DFT results

HSE06 on r2SCAN geometries predicts that an O atom (bonded to 3 Ga; 3.44 Å from the defect) at interstitial H (charge -1; as H on metal; nearest metals Ga at 1.7 Å, Ga at 2.0 Å, Ga at 2.2 Å, Ga at 2.7 Å and Ga at 2.9 Å) in a-Ga-Zn-O (cation ratio Ga:Zn = 5:1) (remark: such values missed their lab check; a learned potential made the glass; usually not the lowest form at this charge; the sign means little, as η is near 1) has a ¹⁷O NMR quadrupolar coupling parameter C_Q of 5.69 MHz.